We ran r²SCAN on TaNb6Pt (Amm2) and found that its plasma energy is 4.92 eV, its RMS Fermi velocity is 5.32 ×10⁵ m/s, its interconnect figure of merit ρλ is 11.7 ×10⁻¹⁶ Ω m², its smallest principal plasma frequency is 4.43 eV, its maximum plasma frequency is 5.48 eV and its ρλ along the most favorable axis is 9.82 ×10⁻¹⁶ Ω m².

We ran r²SCAN on monoclinic WMg3O6 (P2_1/c) and found that its C11 is 259 GPa, its C12 is 99.5 GPa, its C13 is 87.8 GPa, its C22 is 348 GPa, its C23 is 103 GPa and its C33 is 233 GPa.

We ran r²SCAN+U on trigonal Co2CdF6 (P-31m) and found that its electron DOS mass mde is 0.50 m0, its NC (300 K) is 8.7e+18 per cm³, its energy distance to the next-lowest conduction band with the same spin orientation is 0.79 eV, its valence-band hole effective mass is 15 m0, its valence band DOS mass is 18 m0 and its effective density of states at the valence band edge at room temperature is 1.9e+21 per cm³.

We ran r²SCAN+rVV10 on Sr3SbAs2 (P-62m) and found that its DOS at EF with SOC is 0.019 per eV per atom.

When Rb2K2CdAs2 (R-3m) is calculated with r²SCAN+rVV10 shifted to the HSE06 gap, the ordinary refractive index at 589 nm is 2.51 and the refractive index nc at 589 nm is 3.61.

When monoclinic HfCu2Li2S4 (C2/m) is calculated with r²SCAN shifted to the HSE06 gap, the theoretical E_onset − Eg is 0.47 eV, the photon energy at which the direct absorption coefficient reaches 10 μm⁻¹ is 2.87 eV, the direct absorption coefficient at 589 nm is 3.1 per μm and the photovoltaic efficiency limit of a 0.5 μm film from direct optical transitions is 20.2 %.

We ran r²SCAN on Cu6ZnIn (Pmm2) and found that its Cu 3d orbital occupancy per atom is 9.8, its centre of gravity of the occupied Cu 3d states with respect to the Fermi energy is -3.24 eV, its Zn 3d orbital occupancy per atom is 10, its centre of gravity of the occupied Zn 3d states with respect to the Fermi energy is -7.61 eV, its In 5s orbital occupancy per atom is 1.3 and its centre of gravity of the occupied In 5s states with respect to the Fermi energy is -6.70 eV.

When monoclinic Zn6Au3Rh (P2_1/m) is calculated with r²SCAN, the DOS at EF with SOC is 0.26 per eV per atom.